First-principles data

| formula | space group | theory | result |
|---|---|---|---|
| SrMgAu10 | Pmmm, orthorhombic | r2SCAN | N(E_F) including spin-orbit coupling 0.27 per eV per atom |
| HfRhSi2 | Pnma | r2SCAN | N(E_F) including spin-orbit coupling 0.41 per eV per atom; atomization energy per atom with SOC 5.94 eV atom⁻¹ |
| Ba3Ag4Sn2 | C2/m, monoclinic | r2SCAN | N(E_F) including spin-orbit coupling 0.49 per eV per atom |
| BaCa2Ag2Sn2 | R-3m, rhombohedral | r2SCAN | N(E_F) including spin-orbit coupling 0.12 per eV per atom |